DFT results

With r2SCAN+rVV10, we obtain for SnO in Pca21 (+3% uniaxial strain along [100]) a distance from oxygen to the furthest atom in its first coordination sphere of 2.129 Å and an average transverse strain of -0.189 %.
With DFT (r2SCAN), we obtain for Ag8V in I4/mmm (same cell size and shape as VPt8) an optical reflectance for 589 nm light of 73.20 %, a refractive index at 589 nm of 1.858, an extinction coefficient at 589 nm of 4.424, a refractive index at 193 nm of 1.137 and an extinction coefficient at 193 nm of 1.694.